DFT results

With HSE06 (partly with r²SCAN force constants) + T-matrix and Boltzmann transport, we obtain for a substitutional tungsten impurity at the carbon site (W_C) in 4H-silicon carbide (4H, C h-site, q = 0, off-site relaxed W, akin to an interstitial plus adjacent vacancy, n_def = 1 × 10^20 cm^-3, directional average) (remark: the same calculation in r2SCAN missed its lab check; from a small supercell, whose images affect the defect strongly) a lattice thermal conductivity suppression (1 − κ_L/κ_L,0) at 300 K of 78 % and a 300 K thermal resistivity rise due to defects of 7.4 m K/kW.
Calculations on O on N's site in BN (F-43m) (charge +1, no free-carrier scattering, 1e20 defects/cm³) with HSE06 (partly with r²SCAN force constants) + T-matrix and Boltzmann transport (remark: the same calculation in r2SCAN missed its lab check on dopants that give free carriers; the defect's scattering is probably a little low) yield a lattice thermal conductivity suppression (1 − κ_L/κ_L,0) at 300 K of 19 % and a 300 K thermal resistivity rise due to defects of 0.27 m K/kW.
Calculations on substitutional iron (Fe_C) in diamond (carbon) (charge q = 0, n_def = 1×10²⁰ cm⁻³) with r²SCAN + T-matrix and Boltzmann transport (remark: this method missed its lab check) yield a lattice thermal conductivity suppression (1 − κ_L/κ_L,0) at 300 K of 73 % and a 300 K thermal resistivity rise due to defects of 1.2 m K/kW.